{"formula": "gas-phase reaction Zr(OMe)3(OiPr) → ZrH(OMe)3 + Me2CO", "xc": "transition-state theory on r2SCAN-D4//ωB97M-V", "remark": "not checked against measurements; the saddle lies below the separated products", "base-10 logarithm of the high-pressure limiting rate constant (in s⁻¹) at 200 °C": -6.7, "base-10 logarithm of the high-pressure limiting rate constant (in s⁻¹) at 300 °C": -3.2, "base-10 logarithm of the high-pressure limiting rate constant (in s⁻¹) at 400 °C": -0.7}
{"formula": "gas-phase reaction TaO(NMe2)3 → Ta(O)H(NMe2)2 + MeN=CH2", "xc": "transition-state theory on PBE0-D3(BJ)", "remark": "not checked against measurements", "base-10 logarithm of the high-pressure limiting rate constant (in s⁻¹) at 200 °C": -9.3, "base-10 logarithm of the high-pressure limiting rate constant (in s⁻¹) at 300 °C": -5.3, "base-10 logarithm of the high-pressure limiting rate constant (in s⁻¹) at 400 °C": -2.5}
{"formula": "the gas-phase reaction AlHMe2 → AlMe + CH4", "xc": "transition-state theory on CCSD(T)//PBE0-D3(BJ)", "remark": "not checked against measurements", "base-10 logarithm of the high-pressure limiting rate constant (in s⁻¹) at 200 °C": -20.7, "base-10 logarithm of the high-pressure limiting rate constant (in s⁻¹) at 300 °C": -14.7, "base-10 logarithm of the high-pressure limiting rate constant (in s⁻¹) at 400 °C": -10.5}
{"formula": "gas-phase reaction GeH3(iBu) → GeH4 + Me2C=CH2", "xc": "transition-state theory on ωB97M-V//PBE0-D3(BJ)", "remark": "not checked against measurements", "base-10 logarithm of the high-pressure limiting rate constant (in s⁻¹) at 200 °C": -27.9, "base-10 logarithm of the high-pressure limiting rate constant (in s⁻¹) at 300 °C": -20.7, "base-10 logarithm of the high-pressure limiting rate constant (in s⁻¹) at 400 °C": -15.6}
{"formula": "gas-phase reaction Mg(NiPr2)2 → MgH(NiPr2) + iPrN=CMe2", "xc": "transition-state theory on ωB97M(2)//PBE0-D3(BJ)", "remark": "not checked against measurements; the saddle lies below the separated products", "base-10 logarithm of the high-pressure limiting rate constant (in s⁻¹) at 200 °C": -0.8, "base-10 logarithm of the high-pressure limiting rate constant (in s⁻¹) at 300 °C": 1.7, "base-10 logarithm of the high-pressure limiting rate constant (in s⁻¹) at 400 °C": 3.5}
{"formula": "gas-phase reaction ZnEtCl → ZnHCl + C2H4", "xc": "transition-state theory on PBE0-D3(BJ)", "remark": "not checked against measurements", "base-10 logarithm of the high-pressure limiting rate constant (in s⁻¹) at 200 °C": -11.2, "base-10 logarithm of the high-pressure limiting rate constant (in s⁻¹) at 300 °C": -6.9, "base-10 logarithm of the high-pressure limiting rate constant (in s⁻¹) at 400 °C": -3.9}
{"formula": "gas-phase reaction PH2(NEt2) → PH3 + EtN=CHMe", "xc": "transition-state theory on r2SCAN-D4//PBE0-D3(BJ)", "remark": "not checked against measurements", "base-10 logarithm of the high-pressure limiting rate constant (in s⁻¹) at 200 °C": -19.1, "base-10 logarithm of the high-pressure limiting rate constant (in s⁻¹) at 300 °C": -13.4, "base-10 logarithm of the high-pressure limiting rate constant (in s⁻¹) at 400 °C": -9.3}
{"formula": "the gas-phase reaction GaH2(OSiMe3) → GaH + SiMe3(OH)", "xc": "transition-state theory on PBE0-D3(BJ)", "remark": "not checked against measurements", "base-10 logarithm of the high-pressure limiting rate constant (in s⁻¹) at 200 °C": -11.5, "base-10 logarithm of the high-pressure limiting rate constant (in s⁻¹) at 300 °C": -7.1, "base-10 logarithm of the high-pressure limiting rate constant (in s⁻¹) at 400 °C": -3.9}
{"formula": "gas-phase reaction Be(OMe)2 → BeH(OMe) + HCHO", "xc": "transition-state theory on r2SCAN-D4//PBE0-D3(BJ)", "remark": "not checked against measurements; the saddle lies below the separated products", "base-10 logarithm of the high-pressure limiting rate constant (in s⁻¹) at 200 °C": -12.1, "base-10 logarithm of the high-pressure limiting rate constant (in s⁻¹) at 300 °C": -7.7, "base-10 logarithm of the high-pressure limiting rate constant (in s⁻¹) at 400 °C": -4.6}
{"formula": "gas-phase reaction Mo(OEt)4 → Mo(OH)(OEt)3 + C2H4", "xc": "transition-state theory on ωB97M-V//PBE0-D3(BJ)", "remark": "not checked against measurements", "base-10 logarithm of the high-pressure limiting rate constant (in s⁻¹) at 200 °C": -15.0, "base-10 logarithm of the high-pressure limiting rate constant (in s⁻¹) at 300 °C": -10.0, "base-10 logarithm of the high-pressure limiting rate constant (in s⁻¹) at 400 °C": -6.4}
{"formula": "gas-phase reaction SiEt(NMe2)3 → SiH(NMe2)3 + C2H4", "xc": "transition-state theory on ωB97M-V//PBE0-D3(BJ)", "remark": "not checked against measurements", "base-10 logarithm of the high-pressure limiting rate constant (in s⁻¹) at 200 °C": -28.4, "base-10 logarithm of the high-pressure limiting rate constant (in s⁻¹) at 300 °C": -21.3, "base-10 logarithm of the high-pressure limiting rate constant (in s⁻¹) at 400 °C": -16.3}
{"formula": "the gas-phase reaction GeCl3(O2CH) → GeHCl3 + CO2", "xc": "transition-state theory on ωB97M(2)//PBE0-D3(BJ)", "remark": "not checked against measurements", "base-10 logarithm of the high-pressure limiting rate constant (in s⁻¹) at 200 °C": -10.3, "base-10 logarithm of the high-pressure limiting rate constant (in s⁻¹) at 300 °C": -6.2, "base-10 logarithm of the high-pressure limiting rate constant (in s⁻¹) at 400 °C": -3.3}
{"formula": "gas-phase reaction SbH2(NEtMe) → SbH2(NHMe) + C2H4", "xc": "transition-state theory on ωB97M(2)//PBE0-D3(BJ)", "remark": "not checked against measurements", "base-10 logarithm of the high-pressure limiting rate constant (in s⁻¹) at 200 °C": -16.3, "base-10 logarithm of the high-pressure limiting rate constant (in s⁻¹) at 300 °C": -11.1, "base-10 logarithm of the high-pressure limiting rate constant (in s⁻¹) at 400 °C": -7.4}
{"formula": "gas-phase reaction SnCl3(NiPr2) → SnCl3(NHiPr) + propene", "xc": "transition-state theory on ωB97M(2)//PBE0-D3(BJ)", "remark": "not checked against measurements", "base-10 logarithm of the high-pressure limiting rate constant (in s⁻¹) at 200 °C": -18.2, "base-10 logarithm of the high-pressure limiting rate constant (in s⁻¹) at 300 °C": -12.7, "base-10 logarithm of the high-pressure limiting rate constant (in s⁻¹) at 400 °C": -8.8}
{"formula": "gas-phase reaction Hf(NiPr2)(OMe)3 → Hf(NHiPr)(OMe)3 + propene", "xc": "transition-state theory on r2SCAN-D4//PBE0-D3(BJ)", "remark": "not checked against measurements", "base-10 logarithm of the high-pressure limiting rate constant (in s⁻¹) at 200 °C": -17.0, "base-10 logarithm of the high-pressure limiting rate constant (in s⁻¹) at 300 °C": -11.7, "base-10 logarithm of the high-pressure limiting rate constant (in s⁻¹) at 400 °C": -8.0}
{"formula": "gas-phase reaction InEt3 → InHEt2 + C2H4", "xc": "transition-state theory on r2SCAN-D4//PBE0-D3(BJ)", "remark": "not checked against measurements", "base-10 logarithm of the high-pressure limiting rate constant (in s⁻¹) at 200 °C": -1.7, "base-10 logarithm of the high-pressure limiting rate constant (in s⁻¹) at 300 °C": 0.8, "base-10 logarithm of the high-pressure limiting rate constant (in s⁻¹) at 400 °C": 2.6}